Calculated properties

Cs₂Cd₂O₃ (P2₁/m)
functional: DD-r²SCANH with spin-orbit coupling
calculated band-gap energy: 3.23 eV

MgNiHfTi3O10 (P2/m)
functional: DFT-HSE06
maximum magnetic moment on an individual atom: 1.69 μB
magnetization: 0.00 T
energy by which FM order is favored over the best competing order: -2 meV per magnetic atom

SiC (Pbca)
functional: a calculation of effective masses (r²SCAN on HSE06's structure, without spin-orbit coupling)
energy separation between the CBM and the opposite-spin conduction band edge: 0.00 eV
energy of the next band above the CBM at the same k-point, relative to the CBM: 0.55 eV
closest approach in energy of the top valence band to the next lower band around the VBM: 0.16 eV
lowest hole effective mass in any crystal direction: 0.51 mₑ
maximum eigenvalue of the hole effective-mass tensor: 1.43 mₑ
magnitude of the exchange splitting of the valence band edge: 0.00 eV
experiment: SiC (6H, P63mc): hole mass = 1 m_e (p-type, Hall measurements)

AlSi₂S (P3̄m1), (0001) surface
functional: DFT-r2SCAN
surface energy γ: 0.03 J m-2

B₃AsO₆ (Cc)
functional: r²SCAN+rVV10
theoretical density: 2.91 g/cc
energy relative to the most stable decomposition products: 44 meV atom⁻¹
cohesive energy (E_coh): 6.12 eV per atom

potassium trichlorostannate (Pnma)
functional: r²SCAN+rVV10
modulus of elasticity in shear: 8 GPa
Young modulus: 21 GPa

SrNd₂O₄ (Cmcm)
functional: DFT-PBEsol
K0: 111 GPa

AgAuScInO₄ (R3m)
functional: r²SCAN+rVV10
modulus of elasticity in shear: 35 GPa
Young modulus: 98 GPa

Na₂Mg₅Al₁₈O₃₂F₂ (R3m)
functional: DFT-r2SCAN
atomic volume: 10.5 Å³ per atom

Fe₃CoSi₄ (R3), (112̄0) surface
functional: DFT-r2SCAN
surface energy γ: 2.18 J m-2

WMoS4 (Pnma)
functional: DFT-r2SCAN
theoretical density: 5.86 g/cc
energy relative to the most stable decomposition products: -1 meV atom⁻¹
cohesive energy (E_coh): 5.18 eV per atom

Na2Zn7Sn2As8 (P42/nmc)
functional: r²SCAN+rVV10
modulus of elasticity in shear: 32 GPa
Young modulus: 80 GPa